{"formula": "Ca2Mg2PAsI2", "sg": "P2/m", "xc": "PBEsol", "remark": "doubtful: the cell and its end members may not have kept one structure", "energy of mixing from Ca4PAsI2 and Mg4PAsI2 in the P2/m structure [meV/atom]": 2.470}